Within r2SCAN+rVV10, the reaction O-H* + SiMe3(NMe2) → O-SiMe3* + HNMe2 (first ligand exchange) on α-quartz SiO2(0001) with 9.7 geminal silanols per nm² (1.44 nm² cell) is found to have an interatomic distance of the newly created Si-O bond in the reaction product of 1.68 Å.